First-principles data

Crystal	System	Theory	Remark	E(0/-1) − EV, with EV of In0.5Ga0.5As [eV]	E(0/-2) − EV, with EV of In0.5Ga0.5As [eV]
In on Al's site near the interface of Al2O3 on As-terminated In0.5Ga0.5As(001)	5.1 Å into the amorphous Al2O3 from interface 1, the upper As-terminated (001) face of In0.5Ga0.5As against Al2O3, at a site bonded to 5 O	HISS	one site in one model; one charge is only metastable; the glass itself may hold the carrier; includes a wider rearrangement of the stack; not converged with the cell's size; the same calculation in HSE06 missed its lab check	1.53	1.02